Calculations on BaGe7P12 (R-3) (at 600 K) with r2SCAN yield a lattice thermal conductivity κL of an individual 100 nm crystallite along the a axis of 1.5 W m⁻¹ K⁻¹, a b-axis κph within one 100 nm crystallite of 1.5 W m⁻¹ K⁻¹ and a lattice contribution to the thermal conductivity along c within one grain of size 100 nm of 1.2 W m⁻¹ K⁻¹.
Calculations on Fe5Si (P-3m1) with PBEsol yield a current-weighted MFP at 300 K of 11 nm and a current spin polarization (majority spin positive) of 53 %.